Simulation summary

Formula & Case & Method & Result \\
\hline
the gas-phase protolysis Rh(C2H4)2Cp + HBr → Rh(C2H4)2Br + CpH & - & ωB97X-D3(BJ) & bond length r(Rh–C) (reactant 1, reacting bond) 2.20 angstrom; Rh-C Mayer BO (reacting bond, reactant 1) 1.83; Hirshfeld charge q_Rh in reactant 1 0.37 e; r(H-Br) for the reacting bond of reactant 2 1.42 angstrom; Mayer's bond order for the reacting hydrogen-bromine bond in the second-listed reactant 0.99 \\
product complex of the gas-phase protolysis Rh(EtCp)(CO)2 + N2H4 → Rh(NH2NH)(CO)2 + EtCpH & singlet; EtCpH: 1-ethylcyclopentadiene & ωB97X-D3(BJ) & length of the Rh–C bond that is cleaved in the reaction 3.61 angstrom; Rh–C Mayer BO (bond cleaved in the reaction) 0.00; length of the H–N bond that is cleaved in the reaction 4.02 angstrom; H–N Mayer BO (bond cleaved in the reaction) 0.00; rhodium–nitrogen distance for the bond that the reaction forms 2.01 angstrom; Mayer bond index of the Rh-N bond that the reaction creates 1.23 \\